First-principles data

ωB97M-V/SMD//B3LYP-D4 gives the fifth intermediate in the aqueous cleavage of the Si-N bond of Si(NH2)2F-N(SiH3)2 (a cluster model of silicon nitride) by H3PO4 (3 further explicit waters, etchant at 1 mol/L, associative path; at this point: adduct) a Wiberg bond order (WBO) of the silicon–nitrogen bond to the leaving group of 0.44, an intrinsic atomic orbital partial charge on the central silicon atom of 1.80 e and a leaving N atom charge (IAO) of -1.08 e. ωB97M-V/SMD//B3LYP-D4 gives the first activated complex in the rupture of the Si–N linkage of Si(NH₂)₃-NHSiH₃ (cluster representing silicon nitride) by H2O with the participation of NH₃ in the aqueous phase (3 further explicit waters, etchant at 1 mol/L, associative path; at this point: Si-O forms and H transfer) a Wiberg bond order (WBO) of the silicon–nitrogen bond to the leaving group of 0.73, an intrinsic atomic orbital partial charge on the central silicon atom of 1.69 e, a leaving N atom charge (IAO) of -1.18 e and a forming-bond Si–O Wiberg index of 0.36.